At the PBEsol level, an orthorhombic ZrPtPd2(001) slab (#63) (t_film = 6.9 Å) shows a work function Φ of 4.98 eV.
According to vdW-DF2, a tetragonal MnNi3(100) slab (#139) (t_film = 3.5 Å) (remark: not the ground state) has a work function Φ of 4.22 eV.
According to PBEsol, the (100) surface of PdNi4 (C2/m) (3.6 Å film) has a work function Φ of 4.93 eV.
At the HISS level, the (100) surface of LaRhGa3 (I4mm) (4.3 Å film) shows a work function Φ of 3.99 eV.
At the r2SCAN+SOC level, a cubic TaW2Mo(110) slab (#225) (t_film = 6.7 Å) shows a work function Φ of 4.77 eV.
According to PBEsol, a rhombohedral Ca4RhAu3(10-10) slab (#166) (t_film = 4.3 Å) has a work function Φ of 2.67 eV.
At the WC level, an orthorhombic Pt5AgZn6(010) slab (#65) (t_film = 18.0 Å) shows a work function Φ of 4.65 eV.
According to vdW-DF-cx, a monoclinic Pt4Ag(100) slab (#12) (t_film = 12.2 Å) has a work function Φ of 5.58 eV.
According to optB88-vdW, a two-dimensional (2D) nanosheet of Ta2Se has a work function Φ of 3.90 eV.
According to LDA, a tetragonal CaNi4Sn2(101) slab (#140) (t_film = 10.9 Å) has a work function Φ of 4.11 eV.
According to HSE06, the (100) surface of NbWMo3 (I4mm) (6.3 Å film) has a work function Φ of 3.90 eV.
Experiment gives VO2 (P21/c) a work function of 4.81 eV. At the PBEsol level, a rutile VO2(101) slab (t_film = 9.5 Å) shows a work function Φ of 4.93 eV.